Computed values

HSE06 hybrid DFT predicts that Ga4Te5Se in P1 has an average bond length from Te to its 2 closest atoms of 2.643 Å.
rev-vdW-DF2 predicts that monoclinic GeTeSe in P21/c has an average bond length from Te to its 2 closest atoms of 2.630 Å.
r2SCAN meta-GGA predicts that orthorhombic Sr2Bi2Cu2S4TeSe in Amm2 has an average bond length from Te to its 2 closest atoms of 2.638 Å.
r²SCAN+D3(BJ) predicts that orthorhombic Sn2Te3S in Fmm2 has an average bond length from Te to its 2 closest atoms of 2.771 Å.